Simulation summary

| crystal | symmetry | method | result |
|---|---|---|---|
| YIr2Al | R-3m | PBEsol | lowest optical vibration at Γ 60 cm⁻¹; highest vibration at Γ, without the longitudinal shift 433 cm⁻¹ |
| perovskite CoH3Mg | - | PBEsol | lowest optical vibration at Γ 189 cm⁻¹; highest vibration at Γ, without the longitudinal shift 1608 cm⁻¹; frequency of H in step with its own copies 1056 cm⁻¹ |
| Pb3Te2I2 | R-3m | r2SCAN+rVV10 | lowest optical vibration at Γ 30 cm⁻¹; highest vibration at Γ, with the longitudinal shift 125 cm⁻¹; mean frequency of the polar vibrations 47 cm⁻¹ |
| defect chalcopyrite cadmium gallium telluride | I-4, no. 82 | r2SCAN+rVV10 | lowest optical vibration at Γ 52 cm⁻¹; highest vibration at Γ, with the longitudinal shift 225 cm⁻¹ |
| O6SbScSr2 | Fm-3m, no. 225 | r2SCAN+rVV10 | lowest optical vibration at Γ -140 cm⁻¹; highest vibration at Γ, with the longitudinal shift 834 cm⁻¹ |
| Ca13Mg8O42Te7 | R3, no. 146 | r2SCAN | lowest optical vibration at Γ 32 cm⁻¹; highest vibration at Γ, with the longitudinal shift 786 cm⁻¹; mean frequency of the polar vibrations 84 cm⁻¹ |
| calcium metavanadate | C2/m, no. 12 | r2SCAN+rVV10 | lowest optical vibration at Γ 101 cm⁻¹; highest vibration at Γ, with the longitudinal shift 1045 cm⁻¹ |
| alpha-CaAlF5 | C2/c | r2SCAN+rVV10 | lowest optical vibration at Γ 36 cm⁻¹; highest vibration at Γ, with the longitudinal shift 806 cm⁻¹ |
| KTe3Tl | Imm2, no. 44 | r2SCAN+rVV10 | lowest optical vibration at Γ 23 cm⁻¹; highest vibration at Γ, with the longitudinal shift 154 cm⁻¹ |
| chalcopyrite CdSiAs2 | I-42d | r2SCAN+rVV10 | lowest optical vibration at Γ 49 cm⁻¹; highest vibration at Γ, with the longitudinal shift 404 cm⁻¹ |
| dicesium sulfide | P-3m1, no. 164 | r2SCAN+rVV10 | lowest optical vibration at Γ 68 cm⁻¹; highest vibration at Γ, with the longitudinal shift 210 cm⁻¹; least principal static permittivity 7.53 |
| B2KO6P | Pna2_1, no. 33 | r2SCAN+rVV10 | lowest optical vibration at Γ 33 cm⁻¹; highest vibration at Γ, with the longitudinal shift 1496 cm⁻¹ |
| CsTlBi2S4 | Pm | r2SCAN+rVV10 | lowest optical vibration at Γ 38 cm⁻¹; highest vibration at Γ, with the longitudinal shift 264 cm⁻¹; mean frequency of the polar vibrations 73 cm⁻¹ |
| As2Ba2Zn | Ibam, no. 72 | r2SCAN+rVV10 | lowest optical vibration at Γ 67 cm⁻¹; highest vibration at Γ, with the longitudinal shift 200 cm⁻¹ |
| Na4O12Si5 | Ima2, no. 46 | r2SCAN+rVV10 | lowest optical vibration at Γ 40 cm⁻¹; highest vibration at Γ, with the longitudinal shift 1269 cm⁻¹ |
| K2PtTe | Cmcm | r2SCAN+rVV10 | lowest optical vibration at Γ -21 cm⁻¹; highest vibration at Γ, with the longitudinal shift 188 cm⁻¹ |
| sodium aluminum hexafluoride | P-31c, no. 163 | r2SCAN+rVV10 | lowest optical vibration at Γ 78 cm⁻¹; highest vibration at Γ, with the longitudinal shift 684 cm⁻¹ |
| BBeF5 | Cc, no. 9 | r2SCAN+rVV10 | lowest optical vibration at Γ 56 cm⁻¹; highest vibration at Γ, with the longitudinal shift 1388 cm⁻¹ |
| tetradymite Bi2STe2 | - | r2SCAN+rVV10 | lowest optical vibration at Γ 36 cm⁻¹; highest vibration at Γ, with the longitudinal shift 228 cm⁻¹; mean frequency of the polar vibrations 84 cm⁻¹ |
| InLuS2 | R-3m, no. 166 | r2SCAN+rVV10 | lowest optical vibration at Γ 39 cm⁻¹; highest vibration at Γ, with the longitudinal shift 291 cm⁻¹; mean frequency of the polar vibrations 58 cm⁻¹ |
| RaSbO3 | Fm-3m | r2SCAN+rVV10 | lowest optical vibration at Γ 89 cm⁻¹; highest vibration at Γ, with the longitudinal shift 594 cm⁻¹; mean frequency of the polar vibrations 135 cm⁻¹ |
| ClTe | C2/m, no. 12 | r2SCAN+rVV10 | lowest optical vibration at Γ 42 cm⁻¹; highest vibration at Γ, with the longitudinal shift 325 cm⁻¹; total width of the hyperbolic ranges 185 cm⁻¹; lowest polar vibration 58 cm⁻¹ |
| Ba2VN3 | Cmce | r2SCAN+rVV10 | lowest optical vibration at Γ 54 cm⁻¹; highest vibration at Γ, with the longitudinal shift 919 cm⁻¹; mean frequency of the polar vibrations 123 cm⁻¹ |
| Ga4S4Sn | Pa-3, no. 205 | r2SCAN+rVV10 | lowest optical vibration at Γ 57 cm⁻¹; highest vibration at Γ, with the longitudinal shift 367 cm⁻¹; polar coupling factor 1/ε∞ − 1/ε0 0.0423 |